Formula	Symmetry	Case	Theory	Remark	Density of electronic states g(E) within roughly 0.4 eV on either side of the Fermi level [states/eV per atom]
hexagonal ZrTaN$_2$	P$\bar{6}$m2	-	r2SCAN+rVV10	-	0.358
Ge7Si	R3	-	PBE	-	0.191
TaMo2ReS8	Pmm2	N substituting for S (next to 1 Mo and 2 Ta), 1 in 16	rev-vdW-DF2	-	0.421
trigonal HfWCN	P3m1	neutral N vacancy, supercell of 36 atoms	LAK	-	0.389
trigonal Ga$_3$AsSb$_2$	P3m1	Ge-on-As substitution, 1/4 substitution	PBE	-	0.150
monoclinic ordered Ba$_{0.5}$Ca$_{0.5}$Sb$_2$	Pm	-	PBEsol	-	0.297
cubic ordered CdSe$_{0.75}$S$_{0.25}$	Pm$\bar{3}$m	In-on-Cd substitution (next to 6 Se), In doping level: 25%	LDA (VWN)	-	0.134
trigonal NiCuAl	P3m1	neutral Al on the Ni site, supercell of 27 atoms	PBEsol	-	0.535
Hf3Zr2N5	C2/m	-	PBE	-	0.307
GaAl2As3	Immm	Si substituting for Al, 10% Si	LDA	-	0.422
rhombohedral BaPb$_3$	R$\bar{3}$m	-	PBE	-	0.538
trigonal TiSnSe	P3m1	-	r2SCAN	-	0.675
rhombohedral Mg$_5$Au	R32	-	r2SCAN	doubtful	0.316
NbRuB	P-62m	-	LDA	-	0.576
Ta2WMoP4	Cm	As substituting for P (next to 2 Mo and 4 Ta), 8.33% As	PBEsol	-	0.405
orthorhombic CrB	Cmcm	W-on-Cr substitution, 1/12 substitution	AM05	-	0.694